First-principles data

DFT (r2SCAN) gives Pt₃B (space group P222₁, No. 17) a DOS at the Fermi level of 0.46 per eV per atom.
hybrid DFT (HSE06) gives C₁₄H₁₂N₆S₂ (space group P1̄, No. 2) a theoretical band gap of 3.22 eV.
DFT (r2SCAN) predicts that V₂CoPt₂ (space group C2/m, No. 12) has a ħω_p of 2.53 eV, a Fermi-surface rms average of v_F of 2.18 ×10⁵ m/s, a ρ_0 × λ of 19.3 ×10⁻¹⁶ Ω m², a lowest free-carrier plasma energy of 2.29 eV, a max. plasma freq. of 2.76 eV and an electrical resistivity times electron mean free path (ρ·λ) for transport along the best axis of 16.5 ×10⁻¹⁶ Ω m².
DFT (r2SCAN) gives Rb₂PtH₆ (space group Fm3̄m, No. 225) a mean net atomic charge of Rb from Bader analysis of 0.84 e, a mean net atomic charge of Pt from Bader analysis of 0.10 e and a mean net atomic charge of H from Bader analysis of -0.30 e.
DFT (r2SCAN) gives Mg4ZrAu5 (space group P4/mmm) a log-log slope of magnetic moment versus volume of 0.08 and a bulk modulus B of 98.6 GPa.
DFT (r2SCAN) gives Sr4RhAu (space group P4/mmm) a bare intraband plasma frequency ħω_p of 1.77 eV, a lowest principal unscreened plasma frequency of 1.64 eV, a lowest-energy plasmon of 7.92 eV, a LSPR quality factor −ε′/ε″ (λ = 633 nm) of 0.68, a solar-weighted absorptance of an optically thick sample of 42 % and a luminous transmittance of a 10 nm thick film of 39 %.
DFT (r2SCAN) predicts that CaMg2SbN (space group P4/mmm) has a principal EFG component V_zz at the N site of -4.24 ×10²¹ V/m², a η_Q(N) of 0.00, an absolute value of the nuclear quadrupole coupling constant of nitrogen of 2.10 MHz and a highest NQR transition frequency for N of 1.57 MHz.
r2SCAN+rVV10 gives GaTh₅Se₄ (space group I4/m, No. 87) a (ρλ)_max (worst transport axis) of 24.5 ×10⁻¹⁶ Ω m².